DFT results

formula  case  method  ground-state Bader charge of W [e]  final-state partial charge on W from Bader analysis, including the charge of the core hole [e]
W(110) (clean surface)  surface W atom (bonded to 10 W, and to N of the adsorbate; 0.1 Å above the adsorbate-free surface's top heavy atom) beside intact adsorbed pyrrole, adsorbate coverage of 0.88 per nm²  r²SCAN on r²SCAN+rVV10 geometries  0.32  -0.26